Calculated properties

Q: What does r2SCAN+rVV10 give for the etch step (*O)3Si(SH) + HF(g) → (*O)3SiF + H2S(g) (HF replacing SH) on α-cristobalite SiO2(101) at a single-silanol coverage of 4.9 groups/nm² (1.63 nm² cell) (remark: charges from the smooth valence density)?
A: The Bader charge on the reacting Si in the TS is 3.15 e, the Bader charge on the reacting S in the TS is -0.40 e, the Bader charge on the reacting F in the TS is -0.79 e and the Bader charge on the reacting H in the TS is 0.41 e.

Task: estimate the r2SCAN+rVV10 result for the reaction [C2F3O2]* + MoO2Cl2 → Cl* + [C2F3O2]MoO2Cl at a full inhibitor layer of CF3COOH (bound by CF3COOH + NH2* → C2O2F3* + NH3; 3.4 per nm²) on amorphous Si3N4 with 4.3 NH2 and 4.3 NH per 100 Å² of surface (1.16 nm² cell) (remark: one patch of a glass that a learned potential made; the slab has a lower form).
Answer: Bader charge on the reacting Si atom in the transition state 3.07 e, Bader charge on the reacting O atom in the transition state -1.31 e, Bader charge on the reacting Mo atom in the transition state 2.53 e and Bader charge on the reacting Cl atom in the transition state -0.60 e